DFT results

r2SCAN predicts that the Cu_i defect in B2 Nb1 (#191) (remark: not checked against measurements; the ideal crystal is unstable in this method; it pushes an atom of B off its site) has a solution energy of Cu relative to bulk Cu of 6.04 eV.
r2SCAN predicts that the He_i defect in N1 Ta1 (#187) (lowest-energy site, He coordinated by 3 N and 6 Ta, relative to He gas) (remark: not checked against measurements) has a dissolution energy neglecting zero-point vibrations of 5.15 eV and a solution energy E_sol including zero-point energy of 5.31 eV.